DFT results

Crystal & Case & Method & Remark & Shortest Cu-Cu bond distance [angstrom] & Largest bonded Cu–Cu distance [angstrom] & Cu–C bond length to the adsorbate [angstrom] & Cu–Ru bond length to the adsorbate [angstrom] \\
\hline
pristine Cu(111) & surface Cu atom (bonded to 9 Cu, and to C and Ru of the adsorbate; 0.1 Å above the adsorbate-free surface's top heavy atom; one of 2 alike) beside reacted tricarbonyl(1,3-cyclohexadiene)ruthenium (split into C8H8O2Ru (on Cu) and CO (on Cu)), at a coverage of 1.14/nm² & r2SCAN+rVV10 & other products may be lower & 2.50 & 2.59 & 2.21 & 2.66 \\